DFT results

Formula & Symmetry & System & Method & Remark & Result & experiment \\
\hline
PbGeO$_2$ & P4/nmm & - & MACE-MPA-0 (machine-learned potential) & doubtful: it includes the strain energy of another functional's geometry & E$_f$ -1.14 eV/atom & - \\
BeS & Fm-3m & - & PET-OMAD-S+D3(BJ) (machine-learned potential) & - & volume per atom 11.8 Å³/atom & - \\
NiMnBa$_2$O$_6$ & P4/mmm & - & GGA-PBEsol & - & total magnetic moment per atom 0.42 Bohr magnetons per atom & - \\
ordered MgS0.25Se0.25Te0.5 & Amm2 & - & PET-OMAD-S (machine-learned potential) & - & bulk modulus B 41 GPa & - \\
ordered MgS$_{0.5}$Se$_{0.5}$ & P4/mmm & -0.75% uniaxial strain along [110] & GW (G0W0 from PBE) & - & calculated E$_{gap}$ 3.45 eV & - \\
TiZr$_2$Pb$_3$O$_9$ & Amm2 & - & SevenNet-l3i5+D3(BJ) (machine-learned potential) & - & wavenumber of the lowest-lying optical phonon at the Brillouin zone centre (negative if imaginary) -156.3 cm-1 & - \\
Ga3As2Sb & P3m1 & on the lattice of In3As2Sb & GGA-PBEsol & - & average nearest-neighbor distance 2.643 Å; average of the 4 shortest interatomic distances from the Ga site 2.694 Å & - \\
Cu$_3$Co$_5$ & P$\bar{6}$m2 & -2.4% biaxial strain in the (0001) plane & EAM (force field) & - & volume per atom 11.1 Å³/atom & - \\
Ta$_2$LuYO$_8$ & P2 & +3% uniaxial strain along [100], other dimensions held & GGA-PBE & - & average nearest-neighbor distance 1.999 Å; shortest O nearest-neighbour distance 1.900 Å; maximum first-shell O–neighbour separation r$_{max}$ 2.281 Å & - \\
SnMn$_3$SeO$_8$ & Fdd2 & - & r2SCAN meta-GGA & - & largest local magnetic moment (spin contribution) 3.690 μ_B & - \\
ordered Mg$_{0.75}$Zn$_{0.25}$Se & P4/mmm & - & PBE+D3 & doubtful & directionally averaged hole effective mass (harmonic mean) 0.455 m₀ & - \\
hexagonal WSi2 & P6222 & -1.5% biaxial strain in the (0001) plane & HSE06 hybrid DFT & - & calculated E$_{gap}$ 0.57 eV & WSi2 (hexagonal, P6222): band gap 0.4 eV (film, resistivity vs temperature) \\